| Compound | Symmetry | Case | Functional | Remark | Result |
|---|---|---|---|---|---|
| SrPdAuSi2 | I-4m2 | +1.2% uniaxial strain along [110] | DFT-PBEsol | without LO-TO splitting | top optical phonon 353 cm-1 |
| Bi3SbO4F4 | #8 | - | rVV10 | - | volume 15 Å³/atom |
| Mg2BeHgZn2Te3S3 | #1 | - | DD-RSH-CAM | - | calculated band gap 2.5 eV |
| RbKH2Cl4 | #97 | - | r2SCAN+D4 | - | highest zone-centre vibration of the computed cell 880.5 cm⁻¹; energy of mixing from KHCl2 and RbHCl2 in the I4/mcm structure 4.166 meV/atom |
| Pt-Tl compound Pt5Tl | #65 | - | DFT (r2SCAN) | - | volume 16 Å³/atom |
| Nb-Pt-Al compound Nb2PtAl3 | #194 | - | PET-OMat-S (machine-learned potential) | - | energy of formation -0.7 eV/atom |
| Cs4Li4Te3S | #107 | - | DFT-PBEsol | - | elastic constant C13 9.86 GPa; elastic constant C33 24.82 GPa; elastic constant C44 7.05 GPa; Poisson's ratio (Hill average) 0.238; longitudinal speed of sound in a polycrystal 2.647 km/s; transverse speed of sound in a polycrystal 1.552 km/s |
| vanadium rhodium germanide VRhGe | #216 | - | DFT-PBEsol | - | lowest optical phonon at the zone centre (negative if imaginary) 219.5 cm⁻¹; birefringence (extraordinary less ordinary index) 0.000 |
| cadmium mercury zinc selenide CdHg2Zn2Se5 | #160 | (0001) in-plane biaxial strain of +3.6% | hybrid DFT (HSE06) | - | calculated smallest direct gap 0.774 eV |
| V-Mo-Mn-Cr compound V6Mo3MnCr2 | #65 | - | hybrid DFT (HSE06) | - | volume 13 Å³/atom |
| SnGe4Se4Te | #160 | (0001) biaxial strain, ε∥ = +1.5%, ε⊥ = 0 | DFT (r2SCAN) | without LO-TO splitting | top optical phonon 196 cm-1 |
| SnPb4Se4Te | #160 | - | optB86b-vdW | - | volume 30 Å³/atom |
| yttrium scandium indium nitride YSc2InN | #123 | - | DFT (r2SCAN) | without LO-TO splitting | top optical phonon 472 cm-1 |
| zinc blende CoN | - | at 3 GPa | HISS | - | density of states within about 0.2 eV of the Fermi level 0.605 states/eV per atom; mean Fermi velocity 5.741 10⁵ m/s |
| potassium cadmium tin sulfide K2CdSnS4 | #121 | (110) in-plane biaxial strain of +0.5% | DFT (r2SCAN) | - | volume 26 Å³/atom |
| Ni-Pd compound Ni3Pd | #221 | using the Ni3Fe cell parameters | EAM (force field) | without LO-TO splitting | top optical phonon 327 cm-1 |
| Mg-Ru-Ga compound MgRuGa | #47 | - | optB88-vdW | - | energy of formation -0.2 eV/atom |
| Pb2TiS3Se3 | #156 | using the Sn2TiS3Se3 cell parameters | rVV10 | - | density of states within about 0.2 eV of the Fermi level 0.451 states/eV per atom |
| Mg2GaAsN4 | #31 | - | DFT-PBEsol | - | bulk modulus 149 GPa |
| tantalum molybdenum indium carbide TaMoInC | #187 | - | DFT (r2SCAN) | - | resistivity from phonons at 300 K (in the basal plane) 28.02 μΩ cm; resistivity from phonons at 300 K (along c) 193.9 μΩ cm; electron-phonon coupling constant λ 0.615; electrons' mean free path at 300 K 3.802 nm |
| sodium lithium oxide Na5LiO6 | #8 | - | DFT (r2SCAN) | doubtful | hole mass (harmonic mean over directions) 4.736 m_e |
| Mo-Ru-Ag compound Mo2RuAg | #99 | - | DFT (r2SCAN) | - | density of states within about 0.2 eV of the Fermi level 0.849 states/eV per atom; mean Fermi velocity 2.897 10⁵ m/s; Drude plasma energy (mean over directions) 3.920 eV; Drude plasma energy (in the basal plane) 4.114 eV; Drude plasma energy (along c) 3.500 eV; resistivity times mean free path, ρλ (mean over directions) 12.31 10⁻¹⁶ Ω m² |
| ordered GaP0.6As0.4 | #44 | - | DFT-PBEsol | - | lowest optical phonon at the zone centre (negative if imaginary) 68.32 cm⁻¹ |
| lead rhenium oxide PbRe2O6 | #162 | - | DFT (LDA) | - | density of states within about 0.2 eV of the Fermi level 0.753 states/eV per atom; spin polarisation near the Fermi level -24.38 %; largest spin moment on one atom 0.323 μB |